First-principles data

At the PBEsol level, RuNiGa2 (P4/mmm, #123) (remark: doubtful: it includes the strain energy of another functional's geometry) shows a formation energy of -0.38 eV atom⁻¹.
According to LDA, MgRuSb2 (R3m) has a formation energy of 0.38 eV atom⁻¹.
At the PET-OMAD-S (machine-learned potential) level, TaNbN2 (P4/mmm, #123) shows a formation energy of -1.14 eV atom⁻¹.
At the revPBE level, YSc6AlN8 (Pmm2, #25) (remark: doubtful: it includes the strain energy of another functional's geometry) shows a formation energy of -1.58 eV atom⁻¹.
According to vdW-DF2, PtNiSi (P3m1, #156) (remark: doubtful: it includes the strain energy of another functional's geometry) has a formation energy of -0.28 eV atom⁻¹.
According to SevenNet-l3i5 (machine-learned potential), WMoMnB2 (Cmmm, #65) has a formation energy of -0.45 eV atom⁻¹.
According to PBE, In3O4 (Fd-3m, #227) has a formation energy of -1.40 eV atom⁻¹.
At the PBE+D3(BJ) level, KNaF2 (R-3m, #166) shows a formation energy of -2.78 eV atom⁻¹.
According to r²SCAN, Pt4SSe4Te3 (P3m1) (remark: doubtful: it includes the strain energy of another functional's geometry) has a formation energy of -0.38 eV atom⁻¹.
At the PBEsol level, HfNbCr2Mo4 (P4/mmm, #123) shows a formation energy of 0.06 eV atom⁻¹.
According to PBEsol, SnWO5 (Pm, #6) has a formation energy of -1.85 eV atom⁻¹.
At the r2SCAN+rVV10 level, Mg3GaAlO6 (R3m) shows a formation energy of -2.74 eV atom⁻¹.
At the PBEsol+D3(BJ) level, MgZnO2 (Pmn21) (remark: doubtful: it includes the strain energy of another functional's geometry) shows a formation energy of -2.05 eV atom⁻¹.
At the PBEsol level, Li2BaSi4 (Ima2) (remark: doubtful: it includes the strain energy of another functional's geometry) shows a formation energy of -0.25 eV atom⁻¹.
At the PBEsol level, ZnO (P4_2/mnm, #136) shows a formation energy of -1.46 eV atom⁻¹. Measurements on ZnO (P63mc) find a formation enthalpy of -83.17 kcal/mol (powder, 298 K, inactive, BET 0.5 m2/g).
At the PBE level, PtCd3Se3Te (P4/mmm, #123) (remark: doubtful: it includes the strain energy of another functional's geometry) shows a formation energy of -0.24 eV atom⁻¹.
According to PBEsol, Ir4Mn3Al (Im-3m, #229) has a formation energy of -0.28 eV atom⁻¹.
At the PBE level, ZrWSSe3 (P3m1, #156) (remark: doubtful: it includes the strain energy of another functional's geometry) shows a formation energy of -0.82 eV atom⁻¹.
At the r²SCAN level, Ti2N2O (I4/mmm, #139) shows a formation energy of -2.19 eV atom⁻¹.
According to r²SCAN, Pb3TaPO8 (R3m, #160) (remark: doubtful: it includes the strain energy of another functional's geometry) has a formation energy of -2.13 eV atom⁻¹.
At the LDA level, BaCoNiAs2 (I-4m2, #119) (remark: doubtful: it includes the strain energy of another functional's geometry) shows a formation energy of -0.65 eV atom⁻¹.
According to PBE+D3(BJ), Zr2S3Se (P3m1) has a formation energy of -1.57 eV atom⁻¹.
At the LDA level, WMoS3Se (P3m1, #156) (remark: doubtful: it includes the strain energy of another functional's geometry) shows a formation energy of -1.08 eV atom⁻¹.
At the LDA level, W3Mo3Co7 (R3m, #160) (remark: doubtful: it includes the strain energy of another functional's geometry) shows a formation energy of -0.09 eV atom⁻¹.
According to PBEsol, TiCoCuPt (P4mm, #99) has a formation energy of -0.28 eV atom⁻¹.
At the PET-OMAD-S (machine-learned potential) level, Au2CuInBi (P3m1, #156) shows a formation energy of -0.01 eV atom⁻¹.
According to LDA, Pb2BiTaO6 (I4/m, #87) has a formation energy of -1.96 eV atom⁻¹.
According to MACE-MPA-0 (machine-learned potential), SrPbTiSnO6 (Pmm2, #25) has a formation energy of -2.41 eV atom⁻¹.
According to rVV10, GeO2 (C222_1, #20) (remark: doubtful: it includes the strain energy of another functional's geometry) has a formation energy of -1.56 eV atom⁻¹. In experiments on GeO2 (phase not stated), the formation enthalpy is -538 kJ/mol, or -1.86 eV/atom (298 K).
According to LDA, Au4Ag5Sn3 (P3m1, #156) (remark: doubtful: it includes the strain energy of another functional's geometry) has a formation energy of -0.06 eV atom⁻¹.
At the rev-vdW-DF2 level, Ba2CoB6O12 (R-3, #148) (remark: doubtful: it includes the strain energy of another functional's geometry) shows a formation energy of -2.58 eV atom⁻¹.
At the PBEsol level, Ni3Au4 (Cm, #8) (spins ferromagnetic) shows a formation energy of 0.08 eV atom⁻¹.